Calculated properties

According to CCSD(T)//ωB97X-D3(BJ), dissociative electron attachment to gas-phase SnCl3(O2CH) forming O2CH⁻ and SnCl3 (remark: not checked against measurements) has a thermodynamic threshold (T = 0 K) of 0.26 eV.

According to B2GP-PLYP-D3(BJ)//ωB97X-D3(BJ), the gas-phase dissociative electron attachment e⁻ + Ge(hmds)(OH) → Ge(hmds) + OH⁻ (hmds: bis(trimethylsilyl)amido) (remark: not checked against measurements) has a thermodynamic threshold (T = 0 K) of 2.63 eV.

At the ωB97M-V//ωB97X-D3(BJ) level, the gas-phase dissociative ionization e⁻ + W(CO)4(NMe3) → W(CO)3(NMe3)⁺ + CO + 2 e⁻ (remark: not checked against measurements; far from the other functionals) shows a thermodynamic threshold (T = 0 K) of 8.26 eV.

According to r2SCAN-D4//ωB97X-D3(BJ), the gas-phase dissociative electron attachment e⁻ + ScCl2(NiPr2) → ScCl(NiPr2)⁻ (rearranged) + Cl (remark: not checked against measurements) has a thermodynamic threshold (T = 0 K) of 4.63 eV.

According to ωB97M-V//ωB97X-D3(BJ), the gas-phase dissociative electron attachment e⁻ + SnCl3(hfac) → SnCl3 + hfac⁻ (hfac: hexafluoroacetylacetonato) (remark: not checked against measurements) has a thermodynamic threshold (T = 0 K) of -0.97 eV.

At the B2GP-PLYP-D3(BJ)//ωB97X-D3(BJ) level, the gas-phase dissociative electron attachment e⁻ + BMe3(SMe2) → BMe2(SMe2) + CH3⁻ (remark: not checked against measurements) shows a thermodynamic threshold (T = 0 K) of 3.76 eV.

According to B2GP-PLYP-D3(BJ)//ωB97X-D3(BJ), the gas-phase dissociative ionization e⁻ + ScCl3(PMe3) → ScCl2(PMe3)⁺ + Cl + 2 e⁻ (remark: not checked against measurements) has a thermodynamic threshold (T = 0 K) of 11.22 eV.

According to ωB97M-V//ωB97X-D3(BJ), the gas-phase dissociative electron attachment e⁻ + Rh(iPr-amd)(C2H4) → Rh(C2H4) + iPr-amd⁻ (iPr-amd: N,N'-diisopropylacetamidinato) (remark: not checked against measurements) has a thermodynamic threshold (T = 0 K) of 1.24 eV.

According to r2SCAN-D4//ωB97X-D3(BJ), the gas-phase dissociative ionization e⁻ + VHEt3 → VEt3 + H⁺ + 2 e⁻ (remark: not checked against measurements) has a thermodynamic threshold (T = 0 K) of 15.89 eV.

At the CCSD(T)//ωB97X-D3(BJ) level, the gas-phase dissociative electron attachment e⁻ + TiCl3(NMe2) → TiCl3⁻ + NMe2 (remark: not checked against measurements; a large triples correction) shows a thermodynamic threshold (T = 0 K) of 1.47 eV.

According to B2GP-PLYP-D3(BJ)//ωB97X-D3(BJ), the gas-phase dissociative electron attachment e⁻ + W(O)Et4 → WEt4⁻ (rearranged) + O (remark: not checked against measurements) has a thermodynamic threshold (T = 0 K) of 6.69 eV.

At the B2GP-PLYP-D3(BJ)//ωB97X-D3(BJ) level, the gas-phase dissociative electron attachment e⁻ + Ti(GeH3)(NMe2)3 → Ti(GeH3)(NMe2)2⁻ + NMe2 (remark: not checked against measurements) shows a thermodynamic threshold (T = 0 K) of 3.16 eV.